1. tetragonal WGeSi (space group I4mm): PBEsol density of states within about 0.4 eV of the Fermi level 0.198 states/eV per atom
2. orthorhombic ordered Si0.5Sn0.5 (space group Imm2): PET-OMat-S (machine-learned potential) formation energy 0.2 eV/atom
3. orthorhombic ordered In0.5Ga0.5As(100) slab (space group Pmn2_1), film 12.4 angstroms in thickness: r²SCAN surface energy 0.5 J/m2
4. cubic ordered Al0.25Ga0.75P (space group P-43m): revPBE volume 22 Å³/atom
5. BaNi2Bi2O8 (space group R-3): r²SCAN density of states within about 0.4 eV of the Fermi level 0.322 states/eV per atom, spin polarisation near the Fermi level 33.58 %, largest spin moment on one atom 0.989 μB
6. orthorhombic ordered Ge0.25Si0.75(100) slab (space group Pmn2_1), H-terminated 5.8 Å slab: HSE06@PBE electron affinity 3.0 eV
7. monoclinic La3LuO6(010) slab (space group Cm), film 3.8 angstroms in thickness: LDA ionization potential 4.4 eV
8. cubic aluminium antimonide, neutral Sb vacancy (VSb), 32-atom host supercell: vdW-DF (remark: doubtful) net spin moment of the cell 0.500 μB, largest spin moment on one atom 0.075 μB